| compound | space group | method | theoretical density [g/cm3] |
|---|---|---|---|
| LiCu4B10C10N10I5 | No. 6 | r2SCAN+rVV10 | 3.57 |